Ti3FeRh2 (P4/mmm)
functional: HSE06
remark: doubtful: it includes the strain energy of another functional's geometry
formation energy per atom: -0.60 eV/atom

La2Pd3ZnGe4 (C222, no. 21), substitutional indium on the germanium site (site 2 of 3), 1 in 12
functional: optB88-vdW
near-Fermi-level density of states (DOS, window half-width ≈ 0.4 eV): 0.421 states/eV per atom